With r2SCAN+rVV10, we obtain for Pb2(CO3)I2 in P21/c a calculated bandgap of 2.44 eV.